DFT results

r2SCAN+rVV10 run on Rb4CdBr6 [R-3c, #167], (10-11) surface plane, top layer Rb, then Br, from the bulk band edges finished: electron affinity = 2.48 eV
r2SCAN with HSE06 band edges run on In6WO12 [R-3, #148], point defect O(i), at the allowed chemical potentials that minimize its formation energy finished: formation energy with Fermi level in mid gap = 2.68 eV
r2SCAN run on CaPdBN [P4/nmm, #129] finished: volume = 13.5 Å³/atom
r2SCAN run on NiRh4Al3 [P4/mmm, #123], (101) surface plane, top layer a half layer of Rh, then 2 Al finished: work function = 4.60 eV
r2SCAN+rVV10 with HSE06 band edges run on HgCdS2 [Pmn21, #31], point defect Cd(Hg), at the allowed chemical potentials that minimize its formation energy finished: formation energy with Fermi level at valence band top (charge +2) = 0.41 eV, formation energy with Fermi level at valence band top (charge 0) = -0.09 eV
r2SCAN with HSE06 band edges run on Dy3AgGeS7 [P63], Fe on Dy's site (remark: 4f levels left out) finished: transition level above valence band (+2/+1) = 0.24 eV, transition level below conduction band (+2/+1) = 2.68 eV, transition level above valence band (+1/0) = 0.28 eV, transition level below conduction band (+1/0) = 2.64 eV, transition level above valence band (0/-1) = 0.98 eV, transition level below conduction band (0/-1) = 1.95 eV
r2SCAN run on ε-diiron nitride, (10-10) surface plane, top layer Fe2N, then Fe2N and Fe2N finished: surface energy = 1.61 J/m2
r2SCAN with HSE06 band edges run on Sr3InRhO6 [R-3c, #167], point defect N(O) finished: transition level above valence band (0/-1) = 1.76 eV, transition level below conduction band (0/-1) = 1.56 eV
r2SCAN+rVV10 run on K2CuNbS4 [Fddd, #70], (011) surface plane, top layer K, then S, from the bulk band edges finished: electron affinity = 2.14 eV
r2SCAN+rVV10 with HSE06 band edges run on skippenite (Bi2TeSe2), point defect Pm(Bi), at the allowed chemical potentials that minimize its formation energy finished: formation energy with Fermi level at valence band top (charge 0) = 0.59 eV
r2SCAN+U run on ScInW2O8 [P-3m1], (0001) surface, ending in half a plane of In over O, from the bulk band edges finished: ionization energy = 7.27 eV
r2SCAN run on Ir3Ge [I4/mcm], (110) surface, ending in half a plane of Ir2Ge2 over Ir finished: surface energy = 2.69 J/m2
r2SCAN run on Pd5InP [P4/mmm, #123], (112) surface plane, top layer 2 Pd, then PdInP finished: outer atoms move out from slab middle (Pd) = -0.08 Å
DD-RSH-CAM run on Cd2GeSiAs4 [I-4, #82], point defect Va(As) (remark: further charges may be stable) finished: transition level above valence band (+1/-1) = 0.42 eV, transition level below conduction band (+1/-1) = 0.68 eV
r2SCAN+rVV10 with HSE06 band edges run on KNdS2 [R-3m], Zr on Nd's site (remark: further charges may be stable) finished: emission width at 300 K (hole capture at charge 0) = 0.35 eV
RPA+ on HSE06's orbitals run on bixbyite diindium trioxide, interstitial Na (Na(i)) diffusion, singly positive (remark: this method missed its lab check) finished: migration barrier (in all three dimensions) = 1.20 eV